Q: What does MACE-MPA-0 (machine-learned potential) give for SrHg2Al2 [#139] (remark: without LO-TO splitting)?
A: The highest zone-center phonon frequency is 224 cm⁻¹.

Task: estimate the PET-OMat-S+D3(BJ) (machine-learned potential) result for In4PAsSb2 [#25] (+1% biaxial strain in the (001) plane, other dimensions held) (remark: without LO-TO splitting).
Answer: highest zone-center phonon frequency 269 cm⁻¹